Relaxed structures from a DFT study of interstitial Be at the B core of the 90° Shockley partial in BAs (F-43m)

They can include metastable forms and reference structures, such as a clean host or a free molecule. Learned potentials proposed many of the starting structures, and made any amorphous part.

The defect in the dipole's cell (As288B288Be, charge +1, net moment 1 μB), relaxed in r2SCAN:
577
Lattice="16.5858 -16.6472 0.0114 18.557 16.6472 -0.0169 0 0 13.5337" pbc="T T T"
As 17.324 -14.204 0.024
B 19.234 -13.491 0.024
As 13.286 -11.447 0.016
As 19.149 -11.42 0.017
B 15.237 -10.74 0.018
B 21.066 -10.699 0.012
As 9.283 -8.686 0.014
As 15.206 -8.659 0.014
As 21.04 -8.646 0.01
B 17.163 -7.966 0.014
As 17.186 -5.891 0.014
As 22.99 -5.913 0.005
B 24.936 -5.259 0.018
B 7.271 -5.161 0.006
B 13.272 -5.185 0.01
B 19.149 -5.201 0.012
As 24.971 -3.208 0.028
As 7.184 -3.059 0.005
As 13.362 -3.099 0.008
As 19.235 -3.128 0.014
B 3.212 -2.426 0.024
B 15.373 -2.416 0.014
B 21.206 -2.448 0.006
As 15.596 -0.343 0.027
B 0.986 0.356 0.034
B 17.576 0.353 0.013
As 17.801 2.425 0.013
As 29.995 2.368 0.013
As 6.47 2.509 0.008
As 12.045 2.551 0.016
B 25.828 3.011 0.025
B 19.791 3.118 0.012
B 31.936 3.122 0.009
B 13.996 3.16 0.01
As 25.849 5.128 0.01
As 14.071 5.221 0.008
As 19.893 5.194 0.009
B 27.841 5.838 0.002
B 16.019 5.897 0.007
B 21.878 5.876 0.011
As 10.251 7.981 -0.007
As 16.05 7.961 0.005
As 21.909 7.964 0.007
B 12.193 8.633 0.009
B 17.994 8.658 0.003
B 23.882 8.658 0.009
As 12.185 10.67 0.021
As 17.975 10.73 0.001
As 23.862 10.759 0.002
B 14.105 11.373 -0.007
B 19.914 11.432 0.001
As 19.835 13.508 0.001
B 15.943 14.178 -0.009
B 26.914 -2.586 0.089
As 2.983 -0.336 0.067
B 6.669 0.416 0.086
As 27.214 -0.585 0.348
B 11.645 0.545 0.292
Be 10.496 -1.02 0.456
B 9.881 0.628 1.027
As 9.322 2.58 1.533
B 10.288 -5.18 1.641
As 29.481 -0.555 1.563
B 7.358 5.972 1.645
As 14.407 -14.217 1.71
B 16.331 -13.501 1.714
As 16.236 -11.429 1.709
As 22.034 -11.388 1.696
B 12.257 -10.789 1.707
B 18.171 -10.729 1.708
As 12.24 -8.678 1.699
As 18.139 -8.658 1.705
As 23.931 -8.643 1.68
B 8.293 -7.972 1.707
B 14.214 -7.973 1.707
B 20.08 -7.959 1.703
B 25.874 -8 1.696
As 25.874 -5.97 1.706
As 14.239 -5.88 1.709
As 20.101 -5.894 1.703
As 8.286 -5.845 1.697
B 27.809 -5.329 1.738
B 16.22 -5.196 1.708
B 22.051 -5.214 1.699
As 4.24 -3.103 1.716
As 10.319 -3.055 1.668
As 16.308 -3.116 1.714
As 22.125 -3.146 1.703
B 29.706 -2.58 1.692
B 24.078 -2.486 1.716
B 6.199 -2.354 1.738
B 18.297 -2.426 1.706
B 12.427 -2.349 1.693
As 18.499 -0.353 1.701
As 24.259 -0.404 1.701
B 20.504 0.339 1.684
B 33.233 0.344 1.685
B 14.733 0.375 1.73
As 14.907 2.446 1.707
As 20.752 2.409 1.696
As 3.63 2.459 1.71
B 28.872 2.976 1.701
B 16.87 3.129 1.704
B 22.789 3.072 1.699
B 5.505 3.204 1.696
B 11.183 3.304 1.688
As 28.83 5.113 1.694
As 16.968 5.199 1.699
As 22.861 5.163 1.698
As 11.206 5.315 1.692
B 24.863 5.829 1.713
B 13.144 5.933 1.698
B 18.931 5.892 1.699
As 13.16 7.971 1.702
As 18.966 7.968 1.696
As 24.878 7.951 1.701
B 15.091 8.655 1.696
B 20.927 8.663 1.696
As 15.073 10.711 1.695
As 20.909 10.746 1.694
B 16.994 11.418 1.692
B 22.866 11.458 1.696
As 16.918 13.486 1.686
B 18.829 14.2 1.69
As 18.616 16.291 1.698
As 27.811 -3.307 1.777
As 12.775 -0.273 1.801
B 3.949 0.382 1.772
As 26.746 2.31 1.76
As 6.013 -0.261 1.885
B 26.229 0.281 1.886
As 9.846 -0.245 3.091
B 9.38 -2.304 3.326
As 32.289 -0.382 3.35
B 30.263 0.304 3.322
B 8.335 3.283 3.265
As 8.328 5.307 3.313
As 17.328 -14.203 3.406
B 19.235 -13.487 3.409
As 13.282 -11.453 3.397
As 19.149 -11.422 3.4
B 15.235 -10.745 3.398
B 21.067 -10.715 3.394
As 9.28 -8.689 3.398
As 15.206 -8.663 3.397
As 21.039 -8.659 3.392
B 11.251 -7.965 3.386
B 17.163 -7.969 3.396
B 22.97 -7.974 3.378
As 17.188 -5.893 3.396
As 22.978 -5.933 3.39
As 11.266 -5.845 3.379
B 24.917 -5.301 3.393
B 13.259 -5.165 3.399
B 19.148 -5.2 3.394
B 7.308 -5.114 3.402
As 24.943 -3.275 3.404
As 30.641 -3.208 3.404
As 13.326 -3.07 3.426
As 19.236 -3.128 3.396
As 7.283 -2.978 3.403
B 3.196 -2.43 3.402
B 15.355 -2.407 3.408
B 21.201 -2.441 3.394
As 21.384 -0.367 3.39
As 2.963 -0.339 3.419
As 15.571 -0.334 3.45
B 23.347 0.293 3.394
B 0.99 0.357 3.394
B 11.794 0.408 3.448
B 17.575 0.354 3.413
As 17.803 2.426 3.396
As 23.724 2.356 3.421
As 29.969 2.377 3.375
As 12.03 2.491 3.381
As 6.456 2.563 3.4
B 13.981 3.145 3.395
B 19.795 3.116 3.389
B 31.925 3.114 3.378
As 25.845 5.12 3.428
As 14.066 5.211 3.39
As 19.896 5.194 3.388
B 27.839 5.832 3.393
B 16.015 5.892 3.39
B 21.882 5.877 3.388
B 10.25 5.969 3.377
As 10.252 7.996 3.386
As 16.048 7.956 3.387
As 21.915 7.97 3.386
B 12.196 8.637 3.398
B 17.991 8.655 3.387
B 23.892 8.67 3.389
As 12.19 10.67 3.413
As 17.972 10.727 3.384
As 23.884 10.782 3.384
B 14.103 11.384 3.393
B 19.909 11.428 3.384
As 19.827 13.502 3.38
B 15.94 14.181 3.377
B 26.855 -2.603 3.469
B 25.817 3 3.466
As 26.622 -0.599 3.692
B 6.913 0.57 3.701
B 8.548 0.574 4.424
As 9.184 2.53 4.935
As 24.276 -0.527 5.028
B 7.366 5.958 5.032
As 14.392 -14.221 5.091
B 16.323 -13.507 5.096
As 16.231 -11.434 5.092
As 22.033 -11.383 5.093
B 12.279 -10.756 5.088
B 18.166 -10.734 5.091
As 12.253 -8.661 5.08
As 18.134 -8.663 5.089
As 23.936 -8.648 5.065
B 8.288 -7.974 5.09
B 14.221 -7.963 5.086
B 20.073 -7.968 5.084
B 25.874 -7.985 5.086
As 25.874 -5.953 5.094
As 8.288 -5.851 5.089
As 14.243 -5.877 5.087
As 20.092 -5.907 5.086
B 27.81 -5.305 5.115
B 16.223 -5.195 5.087
B 22.034 -5.232 5.081
B 10.271 -5.133 5.07
As 27.801 -3.273 5.14
As 22.099 -3.18 5.086
As 4.218 -3.123 5.087
As 16.314 -3.119 5.092
As 10.294 -3.014 5.064
B 24.035 -2.547 5.085
B 29.664 -2.505 5.085
B 6.151 -2.366 5.091
B 18.299 -2.424 5.086
B 12.339 -2.347 5.127
As 18.499 -0.351 5.095
As 29.491 -0.411 5.057
B 20.473 0.346 5.08
B 33.226 0.343 5.055
B 3.838 0.376 5.122
B 14.584 0.375 5.147
As 26.983 2.332 5.146
As 14.889 2.442 5.095
As 20.732 2.416 5.086
As 3.63 2.464 5.09
B 16.863 3.123 5.085
B 22.75 3.095 5.087
B 28.95 3.077 5.092
B 5.512 3.22 5.095
B 11.125 3.182 5.065
As 11.176 5.241 5.065
As 16.965 5.197 5.083
As 22.848 5.177 5.085
As 28.877 5.165 5.081
B 13.122 5.902 5.082
B 18.93 5.887 5.08
B 24.846 5.851 5.096
As 13.148 7.952 5.086
As 18.965 7.963 5.078
As 24.871 7.959 5.085
B 15.086 8.639 5.079
B 20.924 8.655 5.078
As 15.073 10.695 5.077
As 20.904 10.737 5.075
B 16.993 11.417 5.075
B 22.856 11.443 5.076
As 16.923 13.49 5.071
B 18.837 14.201 5.073
As 18.63 16.293 5.066
As 5.788 -0.284 5.177
As 12.502 -0.259 5.25
B 27.538 0.294 5.262
As 8.668 -0.268 6.418
B 9.128 -2.329 6.674
B 23.394 0.297 6.727
B 30.408 0.298 6.73
B 8.338 3.263 6.664
As 8.32 5.29 6.717
As 17.324 -14.205 6.79
B 19.234 -13.492 6.79
As 13.285 -11.447 6.783
As 19.149 -11.422 6.783
B 15.236 -10.74 6.784
B 21.065 -10.7 6.778
As 9.28 -8.687 6.783
As 15.205 -8.659 6.78
As 21.039 -8.648 6.776
B 11.254 -7.97 6.768
B 17.162 -7.966 6.78
B 22.975 -7.964 6.76
As 11.274 -5.862 6.753
As 17.184 -5.891 6.781
As 22.987 -5.918 6.771
B 24.93 -5.268 6.788
B 7.254 -5.173 6.778
B 13.265 -5.178 6.776
B 19.145 -5.201 6.778
As 24.96 -3.222 6.792
As 30.64 -3.219 6.763
As 7.185 -3.081 6.774
As 13.348 -3.092 6.78
As 19.229 -3.128 6.78
B 3.211 -2.427 6.792
B 15.361 -2.415 6.779
B 21.195 -2.443 6.773
As 21.395 -0.37 6.758
As 32.349 -0.377 6.754
As 2.984 -0.337 6.833
As 15.577 -0.341 6.792
B 0.986 0.355 6.801
B 6.735 0.402 6.844
B 17.56 0.352 6.775
As 17.795 2.424 6.779
As 23.73 2.36 6.755
As 29.995 2.368 6.781
As 6.484 2.495 6.774
As 12.066 2.557 6.793
B 25.815 2.996 6.789
B 19.783 3.118 6.776
B 31.934 3.124 6.776
B 14.002 3.18 6.778
As 25.844 5.119 6.777
As 14.078 5.23 6.776
As 19.89 5.193 6.775
B 27.836 5.835 6.769
B 16.022 5.904 6.773
B 21.873 5.874 6.777
B 10.248 5.95 6.753
As 10.252 7.981 6.759
As 16.054 7.965 6.772
As 21.905 7.959 6.773
B 12.192 8.639 6.779
B 17.995 8.66 6.77
B 23.875 8.651 6.776
As 12.183 10.679 6.792
As 17.976 10.731 6.768
As 23.857 10.748 6.77
B 14.105 11.378 6.761
B 19.914 11.432 6.768
As 19.835 13.508 6.768
B 15.941 14.18 6.76
B 26.895 -2.594 6.852
As 27.122 -0.593 7.091
B 11.602 0.575 7.067
B 9.95 0.572 7.755
As 29.459 -0.54 8.326
As 9.324 2.547 8.291
As 23.931 -8.646 8.445
B 10.279 -5.129 8.416
As 10.306 -3.012 8.357
As 24.205 -0.408 8.447
B 11.175 3.311 8.45
B 7.358 5.972 8.408
As 14.406 -14.217 8.476
B 16.33 -13.501 8.48
As 16.235 -11.429 8.475
As 22.035 -11.391 8.459
B 12.254 -10.789 8.473
B 18.17 -10.73 8.473
As 12.238 -8.678 8.465
As 18.137 -8.659 8.47
B 8.29 -7.969 8.475
B 14.212 -7.974 8.473
B 20.078 -7.961 8.468
B 25.875 -8.004 8.463
As 25.875 -5.976 8.471
As 14.235 -5.881 8.472
As 20.097 -5.898 8.469
As 8.29 -5.843 8.463
B 27.804 -5.316 8.513
B 16.216 -5.197 8.473
B 22.045 -5.219 8.464
As 27.798 -3.287 8.545
As 22.112 -3.153 8.466
As 4.239 -3.104 8.485
As 16.302 -3.118 8.476
B 29.698 -2.567 8.459
B 24.062 -2.494 8.478
B 6.194 -2.362 8.496
B 12.388 -2.354 8.45
B 18.287 -2.427 8.471
As 18.47 -0.352 8.471
As 12.733 -0.285 8.533
B 20.455 0.341 8.452
B 33.232 0.344 8.453
B 3.956 0.38 8.534
B 14.697 0.367 8.495
As 26.732 2.3 8.526
As 14.902 2.442 8.471
As 20.736 2.41 8.465
As 3.632 2.458 8.473
B 28.869 2.971 8.467
B 16.865 3.127 8.471
B 22.774 3.077 8.464
B 5.506 3.202 8.451
As 28.826 5.11 8.46
As 16.966 5.198 8.466
As 22.855 5.166 8.467
As 11.205 5.314 8.459
B 24.858 5.827 8.479
B 13.143 5.937 8.464
B 18.929 5.892 8.466
As 24.877 7.949 8.467
As 13.16 7.973 8.469
As 18.966 7.967 8.463
B 15.091 8.658 8.463
B 20.925 8.662 8.463
As 15.073 10.713 8.462
As 20.908 10.745 8.462
B 16.995 11.419 8.459
B 22.863 11.456 8.462
As 16.919 13.487 8.453
B 18.83 14.2 8.458
As 18.614 16.291 8.464
As 6.02 -0.264 8.629
B 26.167 0.274 8.656
As 9.844 -0.237 9.783
B 8.335 3.287 10.004
B 22.969 -7.98 10.144
As 11.263 -5.844 10.129
B 9.394 -2.296 10.05
As 21.346 -0.37 10.146
As 32.288 -0.382 10.117
B 23.298 0.299 10.121
B 30.264 0.302 10.081
As 29.97 2.374 10.14
As 12.026 2.486 10.134
B 31.925 3.114 10.144
As 8.327 5.308 10.078
B 10.249 5.969 10.143
As 23.885 10.783 10.149
As 19.827 13.502 10.148
B 15.939 14.181 10.142
As 17.327 -14.203 10.171
B 19.235 -13.487 10.172
As 13.282 -11.454 10.162
As 19.148 -11.422 10.165
B 15.235 -10.745 10.164
B 21.067 -10.717 10.158
As 9.279 -8.689 10.163
As 15.205 -8.664 10.162
As 21.037 -8.661 10.158
B 11.25 -7.963 10.152
B 17.162 -7.97 10.162
As 17.185 -5.895 10.162
As 22.974 -5.941 10.154
B 24.915 -5.317 10.156
B 13.258 -5.169 10.164
B 19.145 -5.203 10.161
B 7.308 -5.112 10.163
As 24.929 -3.298 10.16
As 30.639 -3.206 10.166
As 13.326 -3.076 10.163
As 19.227 -3.132 10.16
As 7.292 -2.974 10.157
B 3.196 -2.43 10.167
B 15.351 -2.411 10.173
B 21.189 -2.446 10.157
As 2.961 -0.339 10.178
As 15.56 -0.338 10.206
B 0.988 0.357 10.158
B 11.781 0.404 10.202
B 17.562 0.354 10.185
As 17.799 2.425 10.164
As 23.712 2.359 10.181
As 6.455 2.569 10.155
B 25.813 2.999 10.232
B 13.977 3.142 10.158
B 19.79 3.118 10.159
As 25.842 5.12 10.195
As 14.065 5.209 10.155
As 19.894 5.196 10.157
B 27.838 5.831 10.16
B 16.014 5.891 10.156
B 21.88 5.879 10.156
As 10.253 7.994 10.155
As 16.048 7.955 10.154
As 21.914 7.971 10.153
B 12.196 8.638 10.164
B 17.991 8.655 10.154
B 23.891 8.671 10.155
As 12.19 10.672 10.179
As 17.972 10.726 10.151
B 14.103 11.385 10.159
B 19.909 11.427 10.151
B 26.827 -2.597 10.254
B 6.902 0.574 10.443
As 26.522 -0.593 10.53
B 8.55 0.587 11.113
As 24.238 -0.562 11.698
As 9.177 2.542 11.684
As 12.255 -8.663 11.843
As 23.936 -8.649 11.833
As 14.246 -5.879 11.849
As 8.291 -5.849 11.848
B 22.034 -5.24 11.846
B 10.279 -5.149 11.83
As 22.088 -3.19 11.847
As 10.313 -3.03 11.776
B 24.029 -2.577 11.84
B 29.664 -2.508 11.847
B 6.154 -2.357 11.843
As 29.49 -0.413 11.813
B 20.478 0.346 11.848
B 33.227 0.343 11.819
B 11.119 3.175 11.817
As 11.175 5.239 11.831
As 16.965 5.197 11.849
As 28.878 5.167 11.847
B 13.122 5.898 11.846
B 18.93 5.888 11.849
B 7.366 5.957 11.796
As 18.965 7.964 11.846
B 15.086 8.637 11.845
B 20.925 8.657 11.846
As 15.074 10.694 11.842
As 20.905 10.738 11.842
B 16.993 11.416 11.841
B 22.858 11.445 11.84
As 16.922 13.489 11.836
B 18.836 14.2 11.839
As 18.631 16.292 11.832
As 14.392 -14.221 11.857
B 16.323 -13.507 11.862
As 16.231 -11.434 11.859
As 22.031 -11.381 11.858
B 12.281 -10.757 11.854
B 18.167 -10.734 11.858
As 18.134 -8.664 11.855
B 8.29 -7.973 11.856
B 14.223 -7.965 11.853
B 20.073 -7.97 11.85
B 25.873 -7.986 11.853
As 25.875 -5.955 11.861
As 20.09 -5.91 11.852
B 27.811 -5.307 11.881
B 16.225 -5.196 11.854
As 27.8 -3.275 11.909
As 4.22 -3.122 11.853
As 16.315 -3.121 11.855
B 12.362 -2.366 11.877
B 18.3 -2.425 11.855
As 18.5 -0.352 11.864
As 5.772 -0.277 11.923
B 3.826 0.379 11.885
B 14.611 0.376 11.916
As 26.986 2.339 11.915
As 14.891 2.441 11.857
As 20.734 2.417 11.854
As 3.625 2.466 11.854
B 16.864 3.123 11.854
B 22.753 3.095 11.854
B 28.954 3.079 11.857
B 5.508 3.222 11.853
As 22.849 5.179 11.852
B 24.848 5.853 11.863
As 13.148 7.948 11.851
As 24.873 7.961 11.85
As 12.537 -0.279 11.967
B 27.533 0.296 12.045
As 8.581 -0.19 13.113
B 9.148 -2.33 13.395
B 8.333 3.26 13.422
B 11.258 -7.978 13.534
B 22.977 -7.961 13.528
As 11.284 -5.873 13.508
As 30.643 -3.223 13.525
As 21.44 -0.378 13.505
As 32.353 -0.377 13.518
B 23.49 0.301 13.483
B 30.407 0.296 13.49
As 23.757 2.369 13.515
As 8.317 5.292 13.486
B 10.247 5.947 13.519
